{"compound": "MgZr2O5", "space_group": "#63", "method": "Boltzmann equation in r²SCAN", "off-diagonal share of the lattice thermal conductivity at 300 K from r2SCAN Boltzmann transport [%]": 4.74, "lattice thermal conductivity anisotropy ratio κ_max/κ_min at 300 K (BTE, r2SCAN)": 1.27, "lattice thermal conductivity along the least conductive direction at 300 K (BTE, r2SCAN) [W/(m K)]": 8.12, "mean phonon Γ/ω at 300 K (r2SCAN BTE) [%]": 2.60, "lattice thermal conductivity (κ_xx + κ_yy + κ_zz)/3 at 300 K in r2SCAN [W/(m K)]": 9.52}
{"compound": "Al2MoO6", "space_group": "#136", "method": "Boltzmann equation in r²SCAN", "off-diagonal share of the lattice thermal conductivity at 300 K from r2SCAN Boltzmann transport [%]": 6.87, "lattice thermal conductivity anisotropy ratio κ_max/κ_min at 300 K (BTE, r2SCAN)": 1.23, "lowest directional κ_L at 300 K (r2SCAN) [W/(m K)]": 9.72, "mean phonon Γ/ω at 300 K (r2SCAN BTE) [%]": 2.13, "average lattice thermal conductivity at 300 K from the Boltzmann transport equation with r2SCAN [W/(m K)]": 11.22}